{"formula": "o-Hf0.5Zr0.5O2(100)/a-SiO2 heterostructure", "case": "Zr atom (bonded to 6 O at 2.05 to 2.46 Å; 2.1 Å from the defect's centre; 3.6 Å into the orthorhombic Hf0.5Zr0.5O2 from the interface) at an O vacancy (charge -2; 1.8 Å into the orthorhombic Hf0.5Zr0.5O2 from the interface) in a stack", "xc": "HSE", "remark": "one small model of the interface; the alloy is an ordered stand-in", "ground-state IAO charge of Zr [e]": 1.12}
{"formula": "(001) silicon with Hf0.5Zr0.5O2 over an interlayer of SiO2", "case": "Zr atom (bonded to 7 O at 2.03 to 2.36 Å; 3.0 Å into the amorphous Hf0.5Zr0.5O2 from the SiO2/Hf0.5Zr0.5O2 interface nearest the channel's lower face) in a stack", "xc": "HSE", "remark": "one small model of the interface", "ground-state IAO charge of Zr [e]": 1.63}